First-principles data

Within DD-PBE0 on HSE06 geometries, a zinc-on-gallium antisite (Zn_Ga) in IGZO (InGaZnO4) (P2/m, #10) (Ga and Zn ordered in rows, charge +1, spin 1, about Cs symmetry, nucleus: In with 6 O at 2.16 to 2.23 Å, 4.68 Å from the atom with the most spin) is found to have a ¹¹⁵In nuclear quadrupole coupling constant of 195 MHz and a ∫(ρ↑ − ρ↓) dV over the atom's Voronoi cell of -0.001 electrons. Within r²SCAN on HSE06 geometries, an oxygen–oxygen defect pair (O_i–O_i) in bixbyite indium sesquioxide (Ia-3, #206) (charge +1, spin 1/2, about C1 symmetry, nucleus: In with 6 O at 2.08 to 2.23 Å, 3.13 Å from the atom with the most spin) is found to have a ¹¹⁵In nuclear quadrupole coupling constant of 143 MHz and a ∫(ρ↑ − ρ↓) dV over the atom's Voronoi cell of 0.001 electrons.